{"formula": "monoclinic Bi1 Ca2 O6 Sc1", "sg": "P21/c, no. 14", "xc": "DFT-HSE06", "300 K lattice thermal conductivity (LTC) along a from the Peierls–Boltzmann equation using HSE06 [W/m·K]": 3.99, "κ_lat along the b axis at 300 K from the phonon Boltzmann equation in HSE06 [W/m·K]": 3.87, "phonon thermal conductivity along c at 300 K from Boltzmann transport calculations with the HSE06 hybrid functional [W/m·K]": 4.31, "Λ50 at 300 K (phonon BTE, HSE06) [nm]": 40.2, "average lattice thermal conductivity without isotope scattering at 300 K from the Boltzmann transport equation using HSE06 [W/m·K]": 4.14, "relative contribution of four-phonon processes to the scattering of heat-carrying modes at 300 K, from the Boltzmann transport equation with HSE06 [%]": 11.4}
{"formula": "monoclinic Sb3 Se2", "sg": "C2/m, no. 12", "case": "(201) surface", "xc": "r²SCAN+rVV10", "specific surface energy [J m⁻²]": 0.3}
{"formula": "TiTa4W3", "sg": "Pmmm", "xc": "DFT-r2SCAN", "cell volume per atom [Å^3/atom]": 17}
{"formula": "cubic C4 Hf1 Nb3", "sg": "Pm-3m, no. 221", "xc": "Ziman's formula (on r²SCAN's electron-phonon coupling, with PBEsol's spin-orbit correction)", "temperature coefficient of the phonon-limited resistivity at 300 K (r2SCAN, with any spin-orbit correction) [% per K]": 0.402}
{"formula": "monoclinic Cu2 P3 Sc2", "sg": "C2/m, no. 12", "xc": "DFT-r2SCAN", "enthalpy of formation [eV atom⁻¹]": -1.0}
{"formula": "Mg4Rh7P6", "sg": "Im-3m", "xc": "r²SCAN+rVV10", "theoretical density [g/cc]": 6.94, "energy relative to competing phases [meV atom⁻¹]": -16, "cohesive energy of the solid [eV atom⁻¹]": 4.92, "DOS at the Fermi level [per eV per atom]": 0.26}
{"formula": "Zn2SiO4", "sg": "I-42d", "xc": "DFT-HSE06", "magnetic moment [μB/atom]": 0.0}
{"formula": "cubic Au1 Ir1 Ta6", "sg": "Pm-3, no. 200", "xc": "DFT-r2SCAN", "computed Eg [eV]": 0.0}
{"formula": "Ta2Os6B", "sg": "Fm-3m", "xc": "DFT-r2SCAN", "cell volume per atom [Å^3/atom]": 14}
{"formula": "tetragonal Mg2 Mo1 O4", "sg": "P4122, no. 91", "xc": "r²SCAN+U", "cell volume per atom [Å^3/atom]": 11}
{"formula": "cubic Cd1 Se4 Zn3", "sg": "P-43m, no. 215", "xc": "a model fitted to full electron-phonon transport (PBEsol, on bands fitted to HSE06's)", "optimal orientation-averaged n-type S²σ from a model fitted to full e-ph matrix elements [μW/(cm K²)]": 5.4}
{"formula": "tetragonal Ag1 Ga1 S3 Zn1", "sg": "I-42d, no. 122", "xc": "DFT-HSE06", "ε∞": 5.57, "frequency of the softest optical mode at the Brillouin-zone center [1/cm]": 39, "highest zone-centre phonon wavenumber with the longitudinal-optical (LO) correction [1/cm]": 388}
{"formula": "hexagonal C1 Hf2 Tl1", "sg": "P63/mmc, no. 194", "xc": "DFT-r2SCAN", "lowest plasma frequency ωp along any direction [eV]": 1.86, "plasma frequency maximized over polarization directions [eV]": 4.97, "a-axis plasma energy ħω_p [eV]": 4.97, "plasma frequency along the b axis [eV]": 4.97, "plasma energy along the c direction [eV]": 1.86, "r.m.s. velocity on the Fermi surface [10⁵ m/s]": 7.31}
{"formula": "hexagonal Ba1 Ge1 O3", "sg": "P63/mmc, no. 194", "xc": "DFT-r2SCAN", "magnetic moment [μB/atom]": 0.0}
{"formula": "FeCo8", "sg": "I4/mmm", "xc": "phonons alone in PBEsol, with the spins held in order, at 300 K", "electron-phonon resistivity ρe-ph at T = 300 K [uOhm cm]": 2.40, "phonon-limited electron MFP at 300 K [nm]": 61.2}
{"formula": "orthorhombic Mg1 S2 Zn1", "sg": "Pna21, no. 33", "case": "temperature: 300", "xc": "DFT-r2SCAN", "phonon thermal conductivity along the c axis at 300 K from r2SCAN Boltzmann transport calculations [W/m·K]": 13.39}